First-principles data

With BEEF-vdW, we obtain for a neutral vacant zirconium site (Va_Zr) (11-fold site) in SnZn2Zr5 (Fmmm) (32-atom cell, chemical potentials of the pure elements) (remark: doubtful: it includes the strain energy of another functional's geometry) a formation energy of 1.96 eV.
With PET-OMAD-S (machine-learned potential), we obtain for ordered In0.5Ga0.5S(010) surface (P21/m) (5.5 Å slab) a surface energy of 0.31 J/m².
With DFT-HSE06, we obtain for Ni substituting for Ag (site 1 of 3) in Ag6TaNbTe8 (P-4m2) (1 in 12) (remark: doubtful) a calculated widest gap near the Fermi level of 1.753 eV and a calculated gap between filled and empty levels of 1.753 eV.
With DFT-r2SCAN, we obtain for Ge substituting for As (site 2 of 2) in B3N2As (P3m1) (1 in 8) a density of states within about 0.4 eV of the Fermi level of 0.074 states/eV per atom.
Calculations on CoGaMn (I4mm) with PET-OMat-S (machine-learned potential) yield an elastic constant C44 of 83.03 GPa and a Poisson's ratio (Hill average) of 0.326.
With DFT-PBEsol, we obtain for an aluminum atom occupying a gallium lattice site (Al_Ga) in GaGd3O (C222) (substitution level 1/6) a density of states within about 0.4 eV of the Fermi level of 1.114 states/eV per atom, a net spin moment of the cell of 0.026 μB and a largest spin moment on one atom of 6.911 μB.
With DFT-PBEsol, we obtain for Co4Ge6Sr(001) surface (I-42m) (4.3 Å slab) a work function of 4.89 eV.
Calculations on Cd2SSe3Sn (Cm) with DFT-HSE06 yield an energy of mixing from Cd2SnSe4 and Cd2SnS4 in the I-42m structure of 1.697 meV/atom.
With DFT (LDA), we obtain for a two-dimensional crystal of BSe (R-3m) (4 ML) a cleavage energy of 0.14 J/m².
With DFT-r2SCAN, we obtain for the (11-20) surface of Hf2AlN (R-3m) (9.5 Å film) a work function of 3.34 eV.
Calculations on an antimony atom occupying a germanium lattice site (Sb_Ge) in Al3CuGe2Mg3 (P31m) (substitution level 1/6) with DFT-HSE06 yield a substitution energy of 0.21 eV.
Calculations on a neutral Ca vacancy in CaMgRh2Ge2 (C2/m) (24-atom cell, from the pure elements) with DFT-PBEsol yield a formation energy of 3.46 eV.
Experimentally, InN (wurtzite, P63mc) has a formation enthalpy of -4.6 kcal/mol (298 K). With MACE-MPA-0 (machine-learned potential), we obtain for InN (F-43m) a formation energy of 0.05 eV per atom.
With TASK, we obtain for Pb substituting for Er in KErS2 (R-3m) (1 in 7) a net spin moment of the cell of 19 μB and a largest spin moment on one atom of 2.867 μB.
With DFT-PBEsol, we obtain for the (11-20) surface of IrCo2Pt (R-3m) (6.6 Å film) a magnetic moment of 1.08 μB per atom.
With DFT (LDA), we obtain for Na3AsS4 (Pmn21) an onset of strong absorption (10 per μm) of 2.837 eV, a reflectance at 589 nm of 15.23 %, a refractive index at 589 nm of 2.280, an extinction coefficient at 589 nm of 0.000, a refractive index at 193 nm of 2.129 and an extinction coefficient at 193 nm of 1.967.